PBEsol ΔSCF on HSE06 geometries predicts that a Si atom (bonded to 3 Si at 2.35 to 2.49 Å; 2.0 Å from the defect's centre; 7.8 Å into the Si from the interface) at a Si vacancy (charge 0; 8.8 Å into the Si from the interface) in a stack of model structure 3 for the SiO2-on-Si(001) system (remark: atoms' shifts narrowly missed their lab check; one small model of the interface; the frozen core made Si's shifts 12% too large in test molecules; not converged with the cell's size) has a Si 2p CLS vs. the same atom with the defect absent of -0.04 eV and a Si 2p chemical shift due to initial-state effects, relative to the same atom in the defect-free system of 0.38 eV.

CCSD(T)//ωB97X-D3(BJ) predicts that the gas-phase ion-pair formation e⁻ + SnMe3F → SnMe3⁺ + F⁻ + e⁻ (remark: not checked against measurements) has a thermodynamic threshold energy at 0 K of 8.41 eV.

DFT-PBEsol gives the band of the Ge-Si stretch of SiH3 bonded to Ge (mixed with the motion of the slab's own bonds; one mode per cell) at the reacting site after the step Si2H6(g) → SiH3* + SiH3* (at the two atoms of one dimer (bare Si and bare Ge)) on otherwise hydrogen-saturated 2×1 silicon (001) surface (A_cell = 2.4 nm²) (remark: not checked against measurements; the product may have lower forms; rough, from few k-points) an infrared band strength per cell, summed over the two in-plane axes of 0.1 km/mol.

transition-state theory on rev-vdW-DF2//r2SCAN+rVV10 gives TiCl4 adsorbed on a full inhibitor layer of (dimethylamino)trimethylsilane (bound by SiMe3(NMe2) → SiC5H14N* + ½ H2; 1.9 per nm²), less one molecule per cell, on clean Ru(0001) surface (lateral cell area 1.57 nm², under 10 Pa of gas) (remark: not checked against measurements; with estimated vibrations) a log10 of the equilibrium fractional coverage of the molecular (non-dissociated) precursor state at 250 °C, ignoring its reactions of 0.0.

HSE06-D3(BJ)//r2SCAN+rVV10 gives the etch step HCl(g) → Cl (held as an anion, near the surface but with no covalent bond to it) + H (on 1 O) (HCl splitting its H-Cl bond, starting over Ga and O) on amorphous InGaZnO4 surface with 6.9 OH nm⁻² (A = 1.16 nm² per surface cell) (remark: not checked against measurements; one patch of a glass that a learned potential made; the surface is metastable, as it has a lower form) a reaction energy referenced to the separated reactants of -1.10 eV.

PBEsol + Landauer transport gives the bcc Mo(110) / fcc Ir(111) junction (the lowest in energy of 3 small samples, listed from the bottom up, matched at 14:15 surface cells, strained by up to 1.1%, each crystal's close-packed rows turned from the last one's by 11°, with about 50% of the atoms exchanged at random between the two interfacial planes) (remark: the same calculation in r2SCAN missed its lab check on sharp joins of pure metals; the mixing is imposed, and needn't be stable) a RA product of 1.12 fΩ m², a R̄ (incident from bottom Mo) of 53.9 %, a mean probability of electron backscattering into the upper Ir for incidence from that side of 70.9 % and a Landauer–Büttiker conductance per unit area of 0.5558 ×10¹⁵ S/m².

DFT-r2SCAN predicts that InP (indium phosphide) (space group F-43m) (stretched along [110], otherwise unconstrained) has a true stress at 15% tensile strain of 9.67 GPa, a true stress at 17.5% tensile strain of 10.5 GPa, a true stress at 20% tensile strain of 11.1 GPa, a true stress at 22.5% tensile strain of 11.4 GPa, a true stress at 24.1% tensile strain of 11.5 GPa and a true stress at 25% tensile strain of 11.4 GPa.

optB88-vdW//r2SCAN+rVV10 predicts that the reaction C4H12NOSi* + H* → C4H13NOSi at a full inhibitor layer of bis(dimethylamino)dimethylsilane (bound by SiMe2(NMe2)2 + H* → SiC4H12N* + C2H7N; 1.8 per nm²) on a-Al2O3 with a surface OH coverage of 7.2 per nm² (slab cell with a surface area of 1.11 nm²) (remark: r2SCAN+rVV10 missed its lab check on layers' densities and losses; one patch of a glass that a learned potential made; the slab has a lower form) has a reaction barrier of 0.40 eV, a reaction energy to the adsorbed products of 0.30 eV, a ΔE_rxn to the separated products of 1.81 eV and a desorption energy E_des of the gas-phase product of 1.51 eV.